Li2AgSb (Fm-3m) / GGA-PBEsol (remark: doubtful: differences from other cells or methods may come from unequal k-meshes, smearings or other settings) / lowest ω_opt(Γ) (< 0 if imaginary): 64.71 cm^-1
Al3BP2As2 (Pmm2) / SevenNet-0 (machine-learned potential) / lowest ω_opt(Γ) (< 0 if imaginary): 87.09 cm^-1
wurtzite MgO (P6_3mc) / GGA-PBE / lowest ω_opt(Γ) (< 0 if imaginary): 187.1 cm^-1 / average electronic part of the relative permittivity: 2.982 / directionally averaged long-wavelength refractive index: 1.727 / n_e − n_o: 0.028; vs experimental value: MgO (Fm-3m): electronic permittivity = 3 (from n squared); MgO (fcc, Fm-3m): refractive index = 1.736 (at 589 nm)
MgAlCH (P4/mmm), +1.5% uniaxial strain along [110], other dimensions held / SevenNet-0 (machine-learned potential) (remark: doubtful: it relaxed to a cell whose proportions differ from the given one's by over 8%) / lowest ω_opt(Γ) (< 0 if imaginary): 177.2 cm^-1